First-principles data

crystal & symmetry & system & theory & remark & transverse orbital magnetoresistance Δρ/ρ at Bλ = 100 T nm (averaged over three axes) [%] & transverse orbital magnetoresistance Δρ/ρ at Bλ = 1000 T nm (averaged over three axes) [%] & ordinary (orbital) longitudinal magnetoresistance averaged over three axes at a field–mean-free-path product of 100 T nm [%] & ordinary (orbital) longitudinal magnetoresistance averaged over three axes at a field–mean-free-path product of 1000 T nm [%] \\
\hline
SrIn$_{4}$ & I4/mmm & crystal structure from r2SCAN & PBEsol + Boltzmann transport with a constant mean free path & not checked against measurements & 6.2 & 100 & 3.1 & 34 \\